DFT results

water-solvated [Pt(C3H2O4)(H2O)2] complex, square planar, singlet, ligand bound by 2 carboxyl O; ligand, in any protonation state: malonate / ωB97M-V/SMD//B3LYP-D4 with no outer waters (remark: a structure keeps a stray imaginary mode) / intrinsic atomic orbital charge on Pt 0.91 e / intrinsic atomic orbital charge on the malonate ligand -1.34 e / mean intrinsic atomic orbital charge per water ligand 0.21 e / intrinsic atomic orbital charge on the most positive H 0.452 e
aqueous [Pt(OH)2(H2O)4]²⁺, octahedral, singlet / ωB97M-V/SMD//B3LYP-D4 with no outer waters / intrinsic atomic orbital charge on Pt 1.77 e / mean intrinsic atomic orbital charge per water ligand 0.27 e / mean intrinsic atomic orbital charge per hydroxide ligand -0.42 e / intrinsic atomic orbital charge on the most positive H 0.467 e